First-principles data

When an O atom (bonded to 2 Ga and 1 Zn; 2.77 Å from the defect) at an O vacancy holding one H (charge +1; as H on metal; the missing O was bonded to 1 In, 1 Ga and 2 Zn; nearest metals Ga at 1.9 Å, Zn at 2.1 Å, Zn at 2.5 Å, In at 2.6 Å and Ga at 3.5 Å) in amorphous InGaZnO4 (cooled at 3 K/ps) is calculated with LAK on r2SCAN geometries (remark: such values missed their lab check; a learned potential made the glass), the ¹⁷O quadrupolar coupling constant C_Q is 4.07 MHz.